Compound; Space group; System; Theory; Remark; Result
rhombohedral AlLaO3; R-3c; Ga incorporated on the Al sublattice; r2SCAN; -; net atomic charge of Ga from Bader analysis, defect charge state 0 2.03 e
(01-12) surface of GaF3 with one extra GaF3 unit; -; added Ga atom (originally bonded to 6 F) carrying 2 NH3, surface unit cell of 2.01 nm²; r2SCAN+rVV10; a state may be metastable; "Bader atomic charge of Ga 2.04 e; total Bader charge on the ligands 0.39 e; outward movement of the Ga atom 0.58 Å; smallest bond length linking the gallium atom to the surface 1.96 Å; number of surface bonds retained by the Ga atom 2"
bare (010) face of beta-phase Ga2O3; -; top Ga atom (originally bonded to 3 O) carrying 3 Cl and 1 CH3CN (the surface has 3 H on its O atoms), surface unit cell of 1.37 nm²; r2SCAN+rVV10; "a state may be metastable; the surface is metastable, as it has a lower form"; "Bader atomic charge of Ga 1.83 e; total Bader charge on the ligands -1.71 e; outward movement of the Ga atom 2.19 Å; smallest bond length linking the gallium atom to the surface 1.82 Å; number of surface bonds retained by the Ga atom 1"